Ba₆Fe₂₅S₂₇ in #115
functional: r2SCAN
electron mass (in the ab plane): 5.1 m_e
electron mass (along c): 1.6 m_e

CsMgAuSe₂ in #67
functional: r²SCAN+rVV10
electron mass (along b): 0.38 m_e
electron mass (along c): 0.41 m_e
electron mass (along a): 0.45 m_e

AlAsSe₃ in #12
functional: r²SCAN+rVV10
electron mass (along b): 0.13 m_e
electron mass (at 7° from the normal to the bc plane): 0.41 m_e
electron mass (at 7° from c): 4.0 m_e

Li₂VF₆ in #136
functional: r²SCAN+U
electron mass (in the ab plane): 13 m_e

KZnGaF6 in Imma
functional: r2SCAN
electron mass (along b): 0.52 m_e
electron mass (along a): 0.53 m_e
electron mass (along c): 0.53 m_e

KNaAmF₆ in #2
functional: r2SCAN
electron mass (at 19° from [1−10]): 30 m_e

Rb3TlPa2Se6 in C2/m
functional: r²SCAN+rVV10
electron mass (along b): 7.4 m_e
electron mass (at 21° from the normal to the ab plane): 23 m_e

Gd3InO6 in Cmc21
functional: r2SCAN
electron mass (along c): 0.43 m_e
electron mass (along b): 0.54 m_e
electron mass (along a): 0.56 m_e

YCuMgSe₃ in #11
functional: r2SCAN
electron mass (along a): 0.29 m_e
electron mass (along b): 0.39 m_e
electron mass (normal to the ab plane): 1.4 m_e

BaPaMoO₆ in #163
functional: r2SCAN
electron mass (in the ab plane): 1.8 m_e
electron mass (along c): 6.9 m_e

RbHgI in #129
functional: r²SCAN+rVV10
electron mass (in the ab plane): 0.33 m_e
electron mass (along c): 0.75 m_e

Pb₃Ga₃Ge₂SbO₁₄ in #150
functional: r2SCAN
electron mass (in the ab plane): 0.49 m_e
electron mass (along c): 0.66 m_e

Cs₄Sr₃Br₁₀ in #139
functional: r²SCAN+rVV10
electron mass (in the ab plane): 0.38 m_e
electron mass (along c): 0.42 m_e

Li₄HP₅O₁₅ in #2
functional: r2SCAN
electron mass (at 9° from c): 0.50 m_e
electron mass (at 8° from [110]): 0.56 m_e
electron mass (at 9° from [1−10]): 0.72 m_e

Rb₂InPuCl₆ in #14
functional: r²SCAN+rVV10
electron mass (at 3° from the normal to the ab plane): 21 m_e
electron mass (along b): 21 m_e
electron mass (at 3° from a): 32 m_e

Ba2BiV2O7(PO4) in P21/c
functional: r2SCAN
electron mass (along c): 3.5 m_e
electron mass (along b): 5.1 m_e
electron mass (normal to the bc plane): 9.6 m_e